Computed values

crystal & case & functional & isotropic ¹⁴N hyperfine coupling a [MHz] & axial ¹⁴N hyperfine coupling b (A∥ = a + 2b) [MHz] & quadrupole coupling eQVzz/h of ¹⁴N [MHz] & field-gradient asymmetry η & net spin on the atom (in its Voronoi cell) [electrons] & net s spin on the atom (in its PAW sphere) [electrons] \\
\hline
β-silicon nitride & Al dopant on a Si site paired with an Al dopant on a Si site, charge -1, spin 1/2, about Cs symmetry, nucleus: N with 3 Si at 1.74 to 1.75 Å, 2.84 Å from the atom with the most spin, mean of 2 alike & hybrid DFT (HSE06) & 5.86 & 4.51 & -1.59 & 0.04 & 0.077 & 0.003 \\
w-aluminum nitride & Be dopant on an Al site paired with a Mg dopant on an Al site, charge 0, spin 1, about C1 symmetry, nucleus: N with 1 Be at 1.70 Å, 2 Al at 1.92 to 1.95 Å and 1 Mg at 2.21 Å, 3.22 Å from the atom with the most spin & hybrid DFT (HSE06) & 9.98 & 16.6 & 5.47 & 0.06 & 0.738 & 0.017 \\